According to PBE+D3(BJ), a nanosheet of MoWSe4 (Pmmn, no. 59) (thickness of 2 layers) has a nearest-neighbor distance averaged over all atoms of 2.530 Å, a thickness excluding van der Waals radii of 9.753 Å and an average interlayer spacing of 6.392 Å.
At the DFT-PBEsol level, the (001) face of Ruddlesden-Popper strontium orthotitanate (12.5 Å thick) shows a nearest-neighbor distance averaged over all atoms of 2.122 Å, an extent of the slab's atomic coordinates along the surface normal of 10.21 Å and a shortest interatomic distance of 1.940 Å.
According to DFT-r2SCAN, the (11-20) face of ScBC (P63/mmc, no. 194) (5.8 Å thick) has a nearest-neighbor distance averaged over all atoms of 1.890 Å, an extent of the slab's atomic coordinates along the surface normal of 4.913 Å and a shortest interatomic distance of 1.576 Å.
According to DFT-PBEsol, the (10-10) face of Sn3Cu2AuNi6 (P-3m1, no. 164) (7.3 Å thick) has a nearest-neighbor distance averaged over all atoms of 2.480 Å, an extent of the slab's atomic coordinates along the surface normal of 5.799 Å and a shortest interatomic distance of 2.390 Å.
At the DFT-PBE level, the (110) face of B2 nickel monoaluminide (Pm-3m, no. 221) (10.2 Å thick) shows a nearest-neighbor distance averaged over all atoms of 2.468 Å, an extent of the slab's atomic coordinates along the surface normal of 8.335 Å and a shortest interatomic distance of 2.422 Å.
According to DFT-PBE, the (110) face of GaPtFeMn (F-43m, no. 216) (8.5 Å thick) has a nearest-neighbor distance averaged over all atoms of 2.569 Å, an extent of the slab's atomic coordinates along the surface normal of 6.710 Å and a shortest interatomic distance of 2.536 Å.
According to DFT-PBEsol, the (11-20) face of ZnCdSSe (P3m1, no. 156) (4.0 Å thick) has a nearest-neighbor distance averaged over all atoms of 2.332 Å, an extent of the slab's atomic coordinates along the surface normal of 2.795 Å and a shortest interatomic distance of 2.243 Å.
At the DFT-PBE level, the (110) face of BiTl (F-43m, no. 216) (5.0 Å thick) shows a nearest-neighbor distance averaged over all atoms of 2.998 Å, an extent of the slab's atomic coordinates along the surface normal of 3.170 Å and a shortest interatomic distance of 2.998 Å.
According to DFT-PBE, the (110) face of B2 cesium iodide (9.9 Å thick) has a nearest-neighbor distance averaged over all atoms of 4.000 Å, an extent of the slab's atomic coordinates along the surface normal of 6.571 Å and a shortest interatomic distance of 3.970 Å.
According to DFT-PBEsol, the (100) face of CoYSrO4 (I4mm, no. 107) (7.4 Å thick) has a nearest-neighbor distance averaged over all atoms of 2.017 Å, an extent of the slab's atomic coordinates along the surface normal of 6.057 Å and a shortest interatomic distance of 1.838 Å.
At the DFT-PBEsol level, the (100) face of ZnNiCaP2 (I-4m2, no. 119) (7.7 Å thick) shows a nearest-neighbor distance averaged over all atoms of 2.388 Å, an extent of the slab's atomic coordinates along the surface normal of 6.415 Å and a shortest interatomic distance of 2.218 Å.
At the DFT-PBEsol level, the (001) face of GaScN2 (Fd-3m, no. 227) (6.5 Å thick) shows a nearest-neighbor distance averaged over all atoms of 2.132 Å, an extent of the slab's atomic coordinates along the surface normal of 4.397 Å and a shortest interatomic distance of 2.107 Å.
According to DFT-r2SCAN, the (111) face of cubic potassium bromoplatinate (11.5 Å thick) has a nearest-neighbor distance averaged over all atoms of 2.713 Å, an extent of the slab's atomic coordinates along the surface normal of 8.852 Å and a shortest interatomic distance of 2.483 Å.
According to DFT-r2SCAN, the (001) face of rock salt tantalum monocarbide (4.5 Å thick) has a nearest-neighbor distance averaged over all atoms of 2.142 Å, an extent of the slab's atomic coordinates along the surface normal of 2.265 Å and a shortest interatomic distance of 2.142 Å.
According to PBE+D3(BJ), a sheet of Sn3ZnO4 (Pmm2) (2 layers) has a nearest-neighbor distance averaged over all atoms of 2.119 Å, a thickness excluding van der Waals radii of 7.153 Å and an average interlayer spacing of 4.788 Å.
At the DFT-PBE level, the (010) face of AlGa4As5 (Cm, no. 8) (4.1 Å thick) shows a nearest-neighbor distance averaged over all atoms of 2.434 Å, an extent of the slab's atomic coordinates along the surface normal of 2.562 Å and a shortest interatomic distance of 2.423 Å.
According to rev-vdW-DF2, a sheet of Sn2Ge2SSe3 (Pm) (1 layer) has a nearest-neighbor distance averaged over all atoms of 2.591 Å, a thickness excluding van der Waals radii of 8.341 Å, a lattice parameter a of 4.006 Å and a b of 4.392 Å.
At the DFT-PBE level, the (100) surface of Rh2GeSi (Pmn21) (4.8 Å film) shows a nearest-neighbor distance averaged over all atoms of 2.402 Å, an extent of the slab's atomic coordinates along the surface normal of 3.235 Å and a shortest interatomic distance of 2.362 Å.
At the DFT (LDA) level, the (100) face of SnSi2CGe2 (Imm2, no. 44) (7.5 Å thick) shows a nearest-neighbor distance averaged over all atoms of 2.065 Å, an extent of the slab's atomic coordinates along the surface normal of 6.408 Å and a shortest interatomic distance of 1.768 Å.
According to DFT-PBE, the (110) surface of InN (F-43m) (10.7 Å film) has a nearest-neighbor distance averaged over all atoms of 2.146 Å, an extent of the slab's atomic coordinates along the surface normal of 9.034 Å and a shortest interatomic distance of 2.086 Å.
At the DFT-PBE level, the (100) face of TiZrN (Pmn21, no. 31) (7.9 Å thick) shows a nearest-neighbor distance averaged over all atoms of 2.068 Å, an extent of the slab's atomic coordinates along the surface normal of 6.330 Å and a shortest interatomic distance of 1.947 Å.
According to DFT-PBE, the (010) face of CoVSi (Pnma, no. 62) (7.1 Å thick) has a nearest-neighbor distance averaged over all atoms of 2.302 Å, an extent of the slab's atomic coordinates along the surface normal of 5.773 Å and a shortest interatomic distance of 2.218 Å.
At the DFT-PBEsol level, the (110) face of Heusler SnNi2Mn (Fm-3m, no. 225) (4.2 Å thick) shows a nearest-neighbor distance averaged over all atoms of 2.477 Å, an extent of the slab's atomic coordinates along the surface normal of 2.627 Å and a shortest interatomic distance of 2.434 Å.
According to DFT-PBEsol, the (10-10) face of RbCsCl2 (P-3m1, no. 164) (12.0 Å thick) has a nearest-neighbor distance averaged over all atoms of 3.230 Å, an extent of the slab's atomic coordinates along the surface normal of 10.00 Å and a shortest interatomic distance of 3.146 Å.
At the DFT (LDA) level, the (11-20) face of Hg2AsI (R3m, no. 160) (6.7 Å thick) shows a nearest-neighbor distance averaged over all atoms of 2.564 Å, an extent of the slab's atomic coordinates along the surface normal of 5.003 Å and a shortest interatomic distance of 2.473 Å.
At the DFT-PBEsol level, the (101) face of titanium diantimonide (TiSb2) (I4/mcm, no. 140) (4.3 Å thick) shows a nearest-neighbor distance averaged over all atoms of 2.770 Å, an extent of the slab's atomic coordinates along the surface normal of 3.369 Å and a shortest interatomic distance of 2.760 Å.
At the DFT-r2SCAN level, the (0001) face of omega-zirconium (8.3 Å thick) shows a nearest-neighbor distance averaged over all atoms of 2.983 Å, an extent of the slab's atomic coordinates along the surface normal of 5.946 Å and a shortest interatomic distance of 2.909 Å.
According to DFT-r2SCAN, the (10-10) face of hcp iridium (7.1 Å thick) has a nearest-neighbor distance averaged over all atoms of 2.634 Å, an extent of the slab's atomic coordinates along the surface normal of 5.180 Å and a shortest interatomic distance of 2.618 Å.
At the DFT-PBE level, the (010) face of CoFeB2 (Amm2, no. 38) (5.7 Å thick) shows a nearest-neighbor distance averaged over all atoms of 1.919 Å, an extent of the slab's atomic coordinates along the surface normal of 4.231 Å and a shortest interatomic distance of 1.771 Å.
According to DFT-PBE, the (11-20) face of InAlSbBi (R3m, no. 160) (9.2 Å thick) has a nearest-neighbor distance averaged over all atoms of 2.757 Å, an extent of the slab's atomic coordinates along the surface normal of 7.678 Å and a shortest interatomic distance of 2.680 Å.
At the DFT-PBEsol level, the (100) face of MnP-type chromium monophosphide (7.9 Å thick) (remark: doubtful) shows a nearest-neighbor distance averaged over all atoms of 2.288 Å, an extent of the slab's atomic coordinates along the surface normal of 7.021 Å and a shortest interatomic distance of 2.248 Å.
At the DFT-PBEsol level, the (100) face of MnP-type nickel germanide (5.3 Å thick) shows a nearest-neighbor distance averaged over all atoms of 2.326 Å, an extent of the slab's atomic coordinates along the surface normal of 4.725 Å and a shortest interatomic distance of 2.293 Å.